Calculated properties

HSE06 fit to orders predicts that V3O4 (I41md) (transition: Néel) has a Néel temperature in the mean-field approximation from a fit to HSE06 energies of magnetic configurations of 765 K, a Curie-Weiss temperature from HSE06 energy mapping of -153 K, a width of the magnon spectrum from mapping HSE06 energies of magnetic orders onto a spin model of 221 meV and a magnon velocity from HSE06 energy mapping of 9.4 km/s.